DFT results

Formula & Symmetry & Case & Method & Shortest B-Al distance [Å] & Shortest B-Au distance [Å] & Distance of B from the nearest ideal Al site [Å] & Length of B's hop [Å] \\
\hline
purple plague (AuAl2) & #225 & B_{i} diffusion, at rest B takes a site of Au and pushes that atom out, at the highest saddle for diffusion in three dimensions, B next to 6 Al and 2 Au & r²SCAN & 2.17 & 2.40 & 1.92 & 2.26 \\